1. aluminium nitride, Tc$_{Al}$, charge +1, spin 1/2, about Cs symmetry, nucleus: Al with 4 N at 1.86 to 1.95 Å, 2.93 Å from the atom with the most spin: PBEsol on HSE06 geometries quadrupole coupling constant C$_Q$(²⁷Al) 8.07 MHz, Voronoi spin population of the atom 0.013 electrons
2. alpha-aluminium oxide (R-3c), Os$_{Al}$, charge 0, spin 1/2, about C3 symmetry, nucleus: Al with 6 O at 1.85 to 1.99 Å, 3.55 Å from the atom with the most spin, mean of 3 alike: PBEsol on HSE06 geometries quadrupole coupling constant C$_Q$(²⁷Al) -3.49 MHz, Voronoi spin population of the atom 0.002 electrons
3. 4H-SiC (P63mc), Al on Si's site next to Cl on C's site, 4H polytype, charge -1, spin 1/2, on the hexagonal site of C and the quasi-cubic site of Si, about C1 symmetry, nucleus: Al with 3 C at 1.92 to 1.93 Å and 1 Cl at 2.25 Å, part of the defect, 3.8 Å from the atom with the most spin: PBEsol on HSE06 geometries quadrupole coupling constant C$_Q$(²⁷Al) 24.1 MHz, Voronoi spin population of the atom 0.000 electrons